First-principles data

Compound	Symmetry	Case	Functional	Remark	Result
TiN(001)/a-HfO2/TiN(001) stack	-	O atom (bonded to 2 Hf at 1.90 to 1.97 Å with an angle of 132°; 2.3 Å from the defect's centre; 2.3 Å into the amorphous HfO2 from the electrode's outer plane) at a Ti vacancy (in the electrode's outer plane) in a stack	LAK ΔSCF on r2SCAN geometries	atoms' shifts narrowly missed their lab check; one small model of the interface; the stack has a lower, rebuilt form; the shift's zero is unsure by a few tenths of an eV	core-level O 1s binding-energy shift (relative to the mean line 3 to 5.5 Å from the metal in the amorphous HfO2 without the defect) -1.31 eV
amorphous In-Zn-O with In:Zn = 1:2	-	O atom (of a hydroxyl; neighbours Zn at 2.00 Å (which has 5 O), In at 2.15 Å (5 O); H at 0.987 Å; 0.99 Å from the defect) at an O vacancy holding two H (charge +2; as one H on metal and a hydroxyl; the missing O was bonded to 2 In and 1 Zn; nearest metals Zn at 1.9 Å, In at 2.0 Å, In at 2.0 Å, In at 3.2 Å and Zn at 3.9 Å)	r2SCAN ΔSCF	a learned potential made the glass; without the cell's charged background, about 0.2 eV higher per unit of positive charge	core-level O 1s binding-energy shift (relative to its element's mean in the defect-free film) 0.85 eV
orthorhombic Hf0.5Zr0.5O2(100) on amorphous SiO2	-	O atom (bonded to 1 Si at 1.60 Å and 1 Hf at 2.03 Å with an angle of 100°; 4.4 Å from the defect's centre; 0.7 Å into the amorphous SiO2 from the interface) at an O vacancy (charge 0; 0.6 Å into the amorphous SiO2 from the interface) in a stack	HSE06 ΔSCF	atoms' shifts narrowly missed their lab check; one small model of the interface; the alloy is an ordered stand-in; includes a wider rearrangement of the stack	core-level O 1s binding-energy shift (relative to the same atom without the defect) 0.01 eV
amorphous In-Ga-O with In:Ga = 2:1	-	O atom (neighbours Ga at 1.88 Å (which has 5 O), In at 2.11 Å (6 O), In at 2.11 Å (6 O); 3.14 Å from the defect) at interstitial H (charge -1; as H on metal; nearest metals In at 1.8 Å, Ga at 2.5 Å, Ga at 2.8 Å, Ga at 2.9 Å and Ga at 3.0 Å)	HSE06 ΔSCF on r2SCAN geometries	not checked against measurements; a learned potential made the glass; usually not the lowest form at this charge; includes a lasting rearrangement of the glass; without the cell's charged background, about 0.2 eV higher per unit of positive charge	core-level O 1s binding-energy shift (relative to its element's mean in the defect-free film) -0.45 eV
hydroxylated (-111) face of monoclinic-phase ZrO2 bearing 4.5 bridging OH groups per square nanometer	-	O atom (bonded to C and Al, and to Zr of the surface) of intact adsorbed AlMe2(OiPr), adsorbed at a surface density of 0.75 × 10¹⁴ per cm²	HSE06 ΔSCF on r2SCAN+rVV10 geometries	not checked against measurements; a bond of the surface opens	core-level O 1s binding-energy shift (relative to O bonded to C and Al in gaseous AlMe2(OiPr)) -0.59 eV
amorphous phase of In-Ga-Zn-O with 2:1:2 cation stoichiometry	-	hydroxyl's O at an O vacancy holding two H (charge +2)	HSE06 ΔSCF on r2SCAN geometries	a learned potential made the glass; without the cell's charged background, about 0.2 eV higher per unit of positive charge; some sites aren't minima in HSE06; some sites include a lasting rearrangement of the glass	core-level O 1s binding-energy shift (relative to its element's mean in the defect-free film, mean over 7 sites) 1.51 eV; core-level O 1s binding-energy shift (relative to its element's mean in the defect-free film, lowest of 7 sites) 1.05 eV; core-level O 1s binding-energy shift (relative to its element's mean in the defect-free film, highest of 7 sites) 1.93 eV
silanol-terminated SiO2 (α-cristobalite, (101) face) with 4.9 single ≡Si–OH sites per nm²	-	O atom (in HMnO; bonded to H and Mn; accepting an H bond from O) of the adsorbed product of the step O-Mn(EtCp)* + H2O → O-Mn(OH)* + EtCpH (earlier: Mn(EtCp)2 binds at O-H and loses EtCp as EtCpH), adsorbed at a surface density of 0.61 × 10¹⁴ per cm²	HSE06 ΔSCF on r2SCAN+rVV10 geometries	not checked against measurements; the product may have lower forms	core-level O 1s binding-energy shift (relative to O bonded to 2 H in gaseous H2O) -2.36 eV
amorphous Al2O3/amorphous InGa3Zn2O8 heterostructure	-	added O atom (bonded to 1 O at 1.46 Å and 3 Al at 2.05 to 2.12 Å; 2.9 Å into the amorphous Al2O3 from the interface) at interstitial O (charge 0; 2.9 Å into the amorphous Al2O3 from the interface) in a stack	r2SCAN ΔSCF on HSE06 geometries	atoms' shifts narrowly missed their lab check; one small model of the interface; includes a wider rearrangement of the stack; a final state kept from drawing electrons into an empty level	core-level O 1s binding-energy shift (relative to the mean line inside the amorphous Al2O3 without the defect) 1.47 eV
monoclinic HfO2	P21/c	Sn on Hf's site next to Ti on Hf's site, charge 0, atom: O with 1 Sn at 2.02 Å, 1 Hf at 2.04 Å and 1 Ti at 2.05 Å, 2.0 Å from the defect	HSE06 ΔSCF on r2SCAN geometries	such values missed their lab check	core-level O 1s binding-energy shift (relative to the same site in the perfect crystal) 0.08 eV; core-level O 1s binding-energy shift (relative to the mean over O's sites in the perfect crystal) -0.18 eV
amorphous In-Ga-Zn oxide (In:Ga:Zn = 1:2:1)	-	O atom (of a hydroxyl; neighbours Ga at 1.96 Å (which has 5 O), Zn at 2.06 Å (3 O); H at 0.969 Å; 0.97 Å from the defect) at interstitial H (charge -1; as a hydroxyl; nearest metals Zn at 2.5 Å, Ga at 2.5 Å, Ga at 2.6 Å, Zn at 2.9 Å and Ga at 3.1 Å)	LAK ΔSCF on r2SCAN geometries	a learned potential made the glass; it may ionize in a larger cell; metals trap two of the electrons, and in HSE06 such forms are almost never as stable as charge +1; includes a lasting rearrangement of the glass; without the cell's charged background, about 0.2 eV higher per unit of positive charge	core-level O 1s binding-energy shift (relative to its element's mean in the defect-free film) 0.41 eV
zircon (ZrSiO4)	-	complex formed by Al incorporated on the Si sublattice and an interstitial H atom, charge 0, atom: O with 1 H at 0.99 Å, 1 Al at 1.80 Å and 2 Zr at 2.23 to 2.42 Å, 1.0 Å from the defect	PBEsol ΔSCF on r2SCAN geometries	such values missed their lab check	core-level O 1s binding-energy shift (relative to the perfect crystal) 1.61 eV
amorphous phase of In-Ga-Zn-O with 1:1:2 cation stoichiometry	-	O atom (of a hydroxyl; neighbours Ga at 1.87 Å (which has 4 O), Zn at 1.94 Å (4 O); H at 1.002 Å; 1.0 Å from the defect) at interstitial H (charge -1; as a hydroxyl; nearest metals Ga at 2.3 Å, Zn at 2.4 Å, In at 3.0 Å, Ga at 3.1 Å and In at 3.1 Å)	HSE06 ΔSCF on r2SCAN geometries	a learned potential made the glass; it may ionize in a larger cell; metals trap two of the electrons, and in HSE06 such forms are almost never as stable as charge +1; without the cell's charged background, about 0.2 eV higher per unit of positive charge	core-level O 1s binding-energy shift (relative to its element's mean in the defect-free film) 1.12 eV
amorphous phase of In-Ga-Zn-O with 4:1:1 cation stoichiometry	-	hydroxyl's O at interstitial H (charge +1)	HSE06 ΔSCF on r2SCAN geometries	a learned potential made the glass; without the cell's charged background, about 0.2 eV higher per unit of positive charge; some sites aren't minima in HSE06; some sites include a lasting rearrangement of the glass	core-level O 1s binding-energy shift (relative to its element's mean in the defect-free film, mean over 30 sites) 1.57 eV; core-level O 1s binding-energy shift (relative to its element's mean in the defect-free film, lowest of 30 sites) 0.79 eV; core-level O 1s binding-energy shift (relative to its element's mean in the defect-free film, highest of 30 sites) 2.39 eV; core-level O 1s binding-energy shift (relative to its element's mean in the defect-free film, mean over the 4 sites where it's bonded to 2 In) 1.06 eV; core-level O 1s binding-energy shift (relative to its element's mean in the defect-free film, mean over the 4 sites where it's bonded to 2 In and 1 Ga) 1.65 eV; core-level O 1s binding-energy shift (relative to its element's mean in the defect-free film, mean over the 6 sites where it's bonded to 2 In and 1 Zn) 1.62 eV
Si(100)-(2×1):H,OH with one of each on every dimer and all OH along the same edge of the row	-	O atom (in a molecule with no bond to the surface; bonded to C; accepting an H bond from O) of intact adsorbed EtCOOH, adsorbed at a surface density of 0.85 × 10¹⁴ per cm²	HSE06 ΔSCF on r2SCAN+rVV10 geometries	not checked against measurements; the surface is metastable, as it has a lower form; at best metastable, as a reacted form is lower	core-level O 1s binding-energy shift (relative to O bonded to C in gaseous EtCOOH) -1.49 eV
amorphous HfO2/amorphous InGaZnO4 heterostructure	-	O atom (bonded to 2 Ga at 1.86 to 1.91 Å, 1 Zn at 1.93 Å and 1 In at 2.27 Å; 4.5 Å from the defect's centre; 4.8 Å into the amorphous InGaZnO4 from the interface) at an O vacancy with added 2 H (charge +2; 5.1 Å into the amorphous InGaZnO4 from the interface) in a stack	r2SCAN ΔSCF on HSE06 geometries	atoms' shifts narrowly missed their lab check; one small model of the interface; includes a wider rearrangement of the stack; the passivant doesn't stay bonded at the defect	core-level O 1s binding-energy shift (relative to the mean line inside the amorphous InGaZnO4 without the defect) 0.48 eV
amorphous HfO2/amorphous Al2O3 heterostructure	-	O atom (bonded to 3 Al at 1.74 to 1.88 Å; 2.5 Å from the defect's centre; 2.0 Å into the amorphous Al2O3 from the interface) at an O vacancy (charge +2; 0.1 Å into the amorphous Al2O3 from the interface) in a stack	HSE06 ΔSCF	atoms' shifts narrowly missed their lab check; one small model of the interface; includes a wider rearrangement of the stack; atoms move off their sites; a lower structure may be missing	core-level O 1s binding-energy shift (relative to the same atom without the defect) 0.46 eV
amorphous In-Ga-O with In:Ga = 3:1	-	O atom (neighbours In at 2.03 Å (which has 4 O), In at 2.10 Å (6 O), In at 2.20 Å (5 O); 2.63 Å from the defect) at an O vacancy holding two H (charge 0; as two H on metals; the missing O was bonded to 3 In and 1 Ga; nearest metals Ga at 2.1 Å, In at 2.2 Å, In at 2.2 Å, In at 2.3 Å and In at 3.6 Å)	LAK ΔSCF on r2SCAN geometries	not checked against measurements; a learned potential made the glass	core-level O 1s binding-energy shift (relative to its element's mean in the defect-free film) -0.58 eV
MgO	Fm-3m	B on Mg's site next to Sc on Mg's site, charge 0, atom: O with 1 B at 1.50 Å and 4 Mg at 2.08 to 2.33 Å, 1.5 Å from the defect	r2SCAN ΔSCF	such values missed their lab check	core-level O 1s binding-energy shift (relative to the perfect crystal) 0.88 eV; initial-state part of the O 1s shift (relative to the perfect crystal) 1.12 eV; final-state (screening) part of the O 1s shift (relative to the perfect crystal) -0.24 eV
amorphous In-Zn-O with In:Zn = 2:1	-	O atom (of a hydroxyl; neighbours In at 2.25 Å (which has 5 O), In at 2.29 Å (6 O), In at 2.32 Å (6 O); H at 0.971 Å; 0.97 Å from the defect) at interstitial H (charge +1; as a hydroxyl; nearest metals Zn at 2.4 Å, In at 2.6 Å, Zn at 2.8 Å, In at 2.9 Å and In at 2.9 Å)	r2SCAN ΔSCF	a learned potential made the glass; without the cell's charged background, about 0.2 eV higher per unit of positive charge	core-level O 1s binding-energy shift (relative to its element's mean in the defect-free film) 1.50 eV
amorphous Al2O3/amorphous In3GaZn2O8 heterostructure	-	O atom (bonded to 1 Zn at 1.94 Å, 1 Ga at 1.99 Å and 1 In at 2.19 Å; 3.1 Å from the defect's centre; 2.7 Å into the amorphous In3GaZn2O8 from the interface) at an O vacancy with added N (charge -1; 0.1 Å into the amorphous In3GaZn2O8 from the interface) in a stack	r2SCAN ΔSCF on HSE06 geometries	atoms' shifts narrowly missed their lab check; one small model of the interface	core-level O 1s binding-energy shift (relative to the mean line inside the amorphous In3GaZn2O8 without the defect) -0.21 eV
zircon-type hafnium silicate	-	complex formed by La incorporated on the Hf sublattice and a Si antisite on the Hf site, charge -1, atom: O with 2 Si at 1.66 to 1.77 Å and 1 La at 2.50 Å, 1.8 Å from the defect	HSE06 ΔSCF on r2SCAN geometries	such values missed their lab check	core-level O 1s binding-energy shift (relative to the perfect crystal) 0.36 eV
TaN(001)/m-HfO2(001)/TaN(001) stack	-	O atom (bonded to 2 Hf at 1.90 to 1.95 Å with an angle of 140°; 2.5 Å from the defect's centre; 2.7 Å into the monoclinic HfO2(001) from the electrode's outer plane) at an O vacancy (1.9 Å into the monoclinic HfO2(001) from the electrode's outer plane) in a stack	r2SCAN ΔSCF	atoms' shifts narrowly missed their lab check; one small model of the interface; the stack has a lower, rebuilt form; atoms move off their sites; the shift's zero is unsure by a few tenths of an eV	core-level O 1s binding-energy shift (relative to the mean line 3 to 5.5 Å from the metal in the monoclinic HfO2(001) without the defect) -1.10 eV
amorphous In-Zn oxide (In:Zn = 1:3)	-	O atom (neighbours Zn at 1.87 Å (which has 3 O), Zn at 2.02 Å (4 O), Zn at 2.08 Å (4 O), In at 2.26 Å (5 O); 1.49 Å from the defect) at an O vacancy (charge +2; the missing O was bonded to 1 In and 3 Zn; nearest metals Zn at 2.1 Å, Zn at 2.1 Å, In at 2.5 Å, Zn at 2.8 Å and In at 3.3 Å)	HSE06 ΔSCF on r2SCAN geometries	not checked against measurements; a learned potential made the glass; without the cell's charged background, about 0.2 eV higher per unit of positive charge	core-level O 1s binding-energy shift (relative to its element's mean in the defect-free film) 1.11 eV
amorphous Si2N2O with 1.7 NH2, 3.4 OH and 3.4 NH per nm²	-	O atom (in HO2; bonded to H and O; accepting an H bond from O, donating an H bond to N) of the adsorbed product of the step NH2* + H2O2 → OOH* + NH3, coverage 0.85 per nm²	r2SCAN ΔSCF on r2SCAN+rVV10 geometries	not checked against measurements; one small patch, and a learned potential made the glass; the surface is metastable, as it has a lower form; the product may have lower forms; less sure, as electrons probably drifted into a level that the hole pulls down	core-level O 1s binding-energy shift (relative to O bonded to H and O in gaseous H2O2) -2.22 eV; final-state (screening) part of the O 1s shift (relative to O bonded to H and O in gaseous H2O2) -2.18 eV